Relaxed structures from a DFT study of the hcp Ru(0001) / CsCl-type OsAl(110) junction

They can include metastable forms and reference structures, such as a clean host or a free molecule. Learned potentials proposed many of the starting structures, and made any amorphous part.

The stack (25 Al, 25 Os and 50 Ru atoms), relaxed in r2SCAN under constraints:
100
Lattice="5.3003 0 0 -1.5414 11.9739 0 0 0 33" pbc="T T F"
Ru -0.032 1.589 6.5
Ru 2.618 1.589 6.5
Ru 1.25 3.983 6.5
Ru 3.9 3.983 6.5
Ru -0.119 6.378 6.5
Ru 2.531 6.378 6.5
Ru 1.163 8.773 6.5
Ru 3.813 8.773 6.5
Ru -0.205 11.168 6.5
Ru 2.445 11.168 6.5
Ru 0.003 0.008 8.63
Ru 2.654 0.008 8.63
Ru 1.285 2.403 8.63
Ru 3.935 2.403 8.63
Ru -0.083 4.797 8.63
Ru 2.567 4.797 8.63
Ru 1.199 7.192 8.63
Ru 3.849 7.192 8.63
Ru -0.17 9.587 8.63
Ru 2.48 9.587 8.63
Ru -0.104 6.363 10.738
Ru 2.545 6.358 10.749
Ru 3.811 8.766 10.743
Ru -0.032 1.591 10.785
Ru 2.619 1.579 10.765
Ru 1.261 3.972 10.773
Ru 3.911 3.967 10.751
Ru 1.162 8.768 10.755
Ru -0.213 11.168 10.759
Ru 2.438 11.176 10.779
Ru 3.867 7.178 12.84
Ru 5.285 0.008 12.893
Ru 1.297 2.403 12.905
Ru 3.935 2.38 12.945
Ru -0.051 4.763 12.897
Ru 2.597 4.792 12.887
Ru 1.237 7.158 12.858
Ru -0.191 9.589 12.871
Ru 2.458 9.58 12.864
Ru 1.087 11.97 12.936
Ru -0.076 6.405 14.914
Ru 3.796 8.747 14.904
Ru -0.077 1.591 15.034
Ru 1.285 4.041 15.048
Ru 3.941 3.995 15.02
Ru 2.603 6.399 15.014
Ru 1.094 8.773 14.967
Ru -0.255 11.094 15.024
Ru 2.324 11.109 15.04
Ru 2.612 1.554 15.09
Os 4.405 0.369 17.215
Os 0.835 2.708 17.211
Al -0.072 5.089 17.237
Os 2.571 5.063 17.216
Os -0.903 7.484 17.159
Al 1.752 7.511 17.243
Os 1.105 9.992 17.231
Al 1.741 0.362 17.284
Al 3.488 2.715 17.278
Al 3.745 9.95 17.253
Os 4.394 3.927 19.348
Os 0.897 6.311 19.322
Al 0.063 8.707 19.345
Os 2.713 8.725 19.314
Al -0.044 1.538 19.42
Os 2.606 1.536 19.368
Al 1.736 3.914 19.415
Al 3.543 6.322 19.371
Os -0.729 11.117 19.355
Al 1.932 11.135 19.417
Al 1.701 0.334 21.484
Os 4.35 0.334 21.511
Os 0.854 2.73 21.511
Al 3.503 2.732 21.482
Al 0.009 5.124 21.472
Os 2.661 5.132 21.497
Os -0.828 7.522 21.483
Al 1.822 7.518 21.457
Os 0.981 9.902 21.491
Al 3.632 9.912 21.466
Al -0.055 1.532 23.59
Os 2.595 1.532 23.59
Al 1.757 3.927 23.59
Os 4.407 3.927 23.59
Os 0.919 6.322 23.59
Al 3.569 6.322 23.59
Al 0.08 8.717 23.59
Os 2.731 8.717 23.59
Os -0.758 11.112 23.59
Al 1.892 11.112 23.59
Al 1.69 0.335 25.709
Os 4.34 0.335 25.709
Os 0.851 2.73 25.709
Al 3.501 2.73 25.709
Al 0.013 5.125 25.709
Os 2.663 5.125 25.709
Os -0.825 7.519 25.709
Al 1.825 7.519 25.709
Os 0.986 9.914 25.709
Al 3.637 9.914 25.709

The stack (25 Al, 25 Os and 50 Ru atoms), relaxed in r2SCAN under constraints:
100
Lattice="5.3003 0 0 -1.5414 11.9739 0 0 0 33" pbc="T T F"
Ru -0.032 1.589 6.5
Ru 2.618 1.589 6.5
Ru 1.25 3.983 6.5
Ru 3.9 3.983 6.5
Ru -0.119 6.378 6.5
Ru 2.531 6.378 6.5
Ru 1.163 8.773 6.5
Ru 3.813 8.773 6.5
Ru -0.205 11.168 6.5
Ru 2.445 11.168 6.5
Ru 0.003 0.008 8.63
Ru 2.654 0.008 8.63
Ru 1.285 2.403 8.63
Ru 3.935 2.403 8.63
Ru -0.083 4.797 8.63
Ru 2.567 4.797 8.63
Ru 1.199 7.192 8.63
Ru 3.849 7.192 8.63
Ru -0.17 9.587 8.63
Ru 2.48 9.587 8.63
Ru 3.817 8.761 10.745
Ru 2.436 11.158 10.741
Ru -0.04 1.58 10.76
Ru 2.609 1.596 10.754
Ru 1.247 3.977 10.752
Ru 3.895 3.981 10.777
Ru -0.115 6.365 10.762
Ru 2.537 6.372 10.754
Ru 1.164 8.765 10.772
Ru -0.209 11.166 10.766
Ru 2.628 0.008 12.894
Ru 1.251 2.397 12.905
Ru 3.918 2.401 12.89
Ru -0.086 4.787 12.894
Ru 2.576 4.781 12.92
Ru 1.214 7.17 12.88
Ru 3.88 7.175 12.906
Ru -0.169 9.581 12.881
Ru 2.485 9.567 12.896
Ru 3.741 11.972 12.858
Ru 2.429 11.151 14.942
Ru 2.587 1.619 14.968
Ru 1.234 3.984 14.997
Ru 2.559 6.38 14.97
Ru 3.85 8.749 14.996
Ru 1.188 8.755 14.995
Ru -0.252 11.182 15.015
Ru -0.078 1.559 15.057
Ru 3.891 3.987 15.084
Ru -0.079 6.357 15.056
Al 2.588 0.033 17.084
Al 2.698 9.671 17.103
Os 5.199 0.034 17.191
Al 1.075 2.45 17.214
Os 3.709 2.402 17.248
Os -0.054 4.832 17.234
Os 1.491 7.273 17.231
Al 4.129 7.26 17.231
Os 0.064 9.621 17.181
Al 2.582 4.854 17.266
Os 1.826 10.839 19.262
Os -0.085 1.296 19.399
Os 1.68 3.625 19.368
Al 4.315 3.697 19.442
Al 0.83 6.024 19.44
Os 3.476 6.087 19.367
Os -0.044 8.414 19.423
Al -0.821 10.837 19.419
Al 2.585 1.296 19.486
Al 2.573 8.411 19.491
Os 1.607 0.066 21.516
Al 4.258 0.054 21.512
Os -0.068 4.852 21.542
Al 2.582 4.851 21.508
Os 3.57 9.638 21.518
Al 0.923 9.654 21.515
Al 0.813 2.476 21.561
Os 3.456 2.464 21.555
Os 1.715 7.243 21.555
Al 4.358 7.226 21.566
Os -0.132 1.259 23.636
Al 2.519 1.259 23.636
Os 1.68 3.654 23.636
Al 4.331 3.654 23.636
Al 0.842 6.049 23.636
Os 3.492 6.049 23.636
Os 0.004 8.444 23.636
Al 2.654 8.444 23.636
Al -0.835 10.838 23.636
Os 1.816 10.838 23.636
Os 1.613 0.062 25.756
Al 4.263 0.062 25.756
Al 0.774 2.457 25.756
Os 3.425 2.457 25.756
Os -0.064 4.852 25.756
Al 2.586 4.852 25.756
Al -0.902 7.246 25.756
Os 1.748 7.246 25.756
Al 0.91 9.641 25.756
Os 3.56 9.641 25.756

The stack (25 Al, 25 Os and 50 Ru atoms), relaxed in r2SCAN under constraints:
100
Lattice="5.3003 0 0 -1.5414 11.9739 0 0 0 33" pbc="T T F"
Ru -0.032 1.589 6.5
Ru 2.618 1.589 6.5
Ru 1.25 3.983 6.5
Ru 3.9 3.983 6.5
Ru -0.119 6.378 6.5
Ru 2.531 6.378 6.5
Ru 1.163 8.773 6.5
Ru 3.813 8.773 6.5
Ru -0.205 11.168 6.5
Ru 2.445 11.168 6.5
Ru 0.003 0.008 8.63
Ru 2.654 0.008 8.63
Ru 1.285 2.403 8.63
Ru 3.935 2.403 8.63
Ru -0.083 4.797 8.63
Ru 2.567 4.797 8.63
Ru 1.199 7.192 8.63
Ru 3.849 7.192 8.63
Ru -0.17 9.587 8.63
Ru 2.48 9.587 8.63
Ru 3.914 3.974 10.75
Ru -0.116 6.369 10.745
Ru 3.801 8.763 10.737
Ru -0.03 1.585 10.776
Ru 2.623 1.578 10.755
Ru 1.255 3.968 10.753
Ru 2.538 6.372 10.756
Ru 1.15 8.777 10.767
Ru -0.211 11.162 10.763
Ru 2.437 11.176 10.781
Ru 0.003 0.008 12.897
Ru 2.639 0.001 12.937
Ru 1.307 2.399 12.895
Ru 3.957 2.376 12.916
Ru -0.048 4.783 12.899
Ru 2.59 4.777 12.854
Ru 1.2 7.161 12.853
Ru 3.861 7.185 12.894
Ru -0.229 9.588 12.889
Ru 2.444 9.577 12.873
Ru 1.067 8.796 14.949
Ru -0.015 1.644 15.047
Ru 2.649 1.585 15.042
Ru 1.295 3.99 15.02
Ru 3.926 4 14.951
Ru -0.085 6.358 15.007
Ru 2.563 6.371 14.956
Ru 3.722 8.764 15.016
Ru 2.385 11.153 15.008
Ru -0.212 11.117 15.085
Os 1.647 7.41 17.11
Al 4.279 7.359 17.13
Os 4.753 0.288 17.2
Os 1.175 2.621 17.222
Al 0.262 4.998 17.234
Os 2.923 5.022 17.199
Os 1.543 9.913 17.185
Al -1.127 9.955 17.245
Al 2.094 0.298 17.278
Al 3.824 2.634 17.257
Os 3.058 8.555 19.196
Os 4.777 3.825 19.342
Os 1.249 6.202 19.35
Os -0.331 11.004 19.345
Al 0.322 1.424 19.42
Os 2.981 1.427 19.364
Al 2.117 3.805 19.404
Al 0.399 8.611 19.353
Al 2.327 11.018 19.423
Al 3.87 6.149 19.458
Al 2.079 0.213 21.487
Os 4.729 0.211 21.514
Os 1.223 2.604 21.512
Al 3.874 2.61 21.481
Al 0.346 4.986 21.509
Os 2.995 4.999 21.518
Os -0.446 7.393 21.471
Al 2.209 7.412 21.471
Os 1.359 9.786 21.489
Al 4.003 9.778 21.456
Al 0.312 1.407 23.596
Os 2.962 1.407 23.596
Al 2.124 3.802 23.596
Os 4.774 3.802 23.596
Os 1.285 6.197 23.596
Al 3.935 6.197 23.596
Al 0.447 8.592 23.596
Os 3.097 8.592 23.596
Os -0.391 10.986 23.596
Al 2.259 10.986 23.596
Al 2.056 0.21 25.715
Os 4.706 0.21 25.715
Os 1.218 2.605 25.715
Al 3.868 2.605 25.715
Al 0.379 5 25.715
Os 3.029 5 25.715
Os -0.459 7.394 25.715
Al 2.191 7.394 25.715
Os 1.353 9.789 25.715
Al 4.003 9.789 25.715

One of the parted halves (25 Al and 25 Os atoms), relaxed in r2SCAN with the first 20 atoms held:
50
Lattice="5.3003 0 0 -1.5414 11.9739 0 0 0 33" pbc="T T F"
Al -0.055 1.532 23.59
Os 2.595 1.532 23.59
Al 1.757 3.927 23.59
Os 4.407 3.927 23.59
Os 0.919 6.322 23.59
Al 3.569 6.322 23.59
Al 0.08 8.717 23.59
Os 2.731 8.717 23.59
Os -0.758 11.112 23.59
Al 1.892 11.112 23.59
Al 1.69 0.335 25.709
Os 4.34 0.335 25.709
Os 0.851 2.73 25.709
Al 3.501 2.73 25.709
Al 0.013 5.125 25.709
Os 2.663 5.125 25.709
Os -0.825 7.519 25.709
Al 1.825 7.519 25.709
Os 0.986 9.914 25.709
Al 3.637 9.914 25.709
Al 1.677 0.341 17.225
Al 3.501 2.733 17.224
Al 0.005 5.127 17.227
Al 1.806 7.524 17.224
Al 3.655 9.918 17.225
Os 4.33 0.332 17.294
Os 0.849 2.736 17.292
Os 2.655 5.128 17.296
Os -0.842 7.516 17.292
Os 1.002 9.93 17.294
Al -0.059 1.535 19.385
Os 2.592 1.534 19.375
Al 1.752 3.928 19.389
Os 4.402 3.929 19.376
Os 0.916 6.323 19.376
Al 3.566 6.325 19.39
Al 0.08 8.719 19.381
Os 2.73 8.72 19.374
Os -0.757 11.115 19.378
Al 1.893 11.115 19.393
Al 1.688 0.337 21.483
Os 4.339 0.338 21.489
Os 0.848 2.731 21.488
Al 3.498 2.732 21.482
Al 0.01 5.126 21.482
Os 2.66 5.126 21.489
Os -0.826 7.522 21.487
Al 1.824 7.522 21.481
Os 0.984 9.915 21.488
Al 3.634 9.916 21.482
